Calculated properties

## amorphous SiO₂ surface with an OH density of 4.1 nm⁻², NH3 adsorbed on a full inhibitor layer of bis(dimethylamino)dimethylsilane (bound by SiMe2(NMe2)2 + H* → SiC4H12N* + C2H7N; 2.1 per nm²), 1.45 nm² supercell
transition-state theory on rev-vdW-DF2//r2SCAN+rVV10 results
remark: r2SCAN+rVV10 missed its lab check on layers' densities and losses; one patch of a glass that a learned potential made; the slab has a lower form
log10 of the rate constant of molecular desorption in s⁻¹ (150 °C): 12.9

## gaseous HfEt(NMe2), name: (dimethylamido)(ethyl)hafnium
r2SCAN-D4//ωB97X-D3(BJ) results
remark: not checked against measurements; more diffuse functions might bind the anion more
anion vertical detachment energy: 0.35 eV